First-principles data

We ran r2SCAN on r2SCAN+rVV10 geometries on a Cl atom (in Cl4W; bonded to W; Cl-W 2.25 Å; one of 2 alike) of the adsorbed product of the step O-H* + WCl5 → O-WCl4* + HCl on α-cristobalite SiO2(101) with 4.9 single silanols per nm² (coverage 0.61 per nm²) (remark: the product may have lower forms; less sure, as electrons probably drifted into a level that the hole pulls down) and found that its final-state Bader charge of Cl, including the core-hole charge is 0.13 e and its gain in QTAIM electron population of the adsorbate due to the core hole (exaggerates the charge transfer) is 0.17. When the Mn-decorated Σ13 [001](510) symmetrical tilt boundary in fcc copper (substituting for Cu, 3.07 solute atoms per nm²) is calculated with DFT-PBEsol, the Mn impurity moment is 3.89 μB. When the C_i-N_i associate in silicon-I (charge 0, Cs symmetry, local vibrational mode: the highest of 6, shared by the defect's N and C) is calculated with RPBE at r2SCAN's lattice, the harmonic frequency calculated in the 64-atom host supercell with one k-point is 1088 cm⁻¹. When an O atom (bonded to 1 In, 1 Ga and 1 Zn; to 1 In, 1 Ga and 2 Zn without the defect; 2.96 Å from the defect) at interstitial H (charge -1; as H on metal; nearest metals Zn at 1.7 Å, In at 2.0 Å, Ga at 2.4 Å, Zn at 3.0 Å and Ga at 3.1 Å) in InGaZnO4 quenched into the amorphous state at 3 K ps⁻¹ is calculated with LAK on r2SCAN geometries (remark: such values missed their lab check; a learned potential made the glass; usually not the lowest form at this charge), the oxygen-17 quadrupolar coupling C_Q is 3.11 MHz.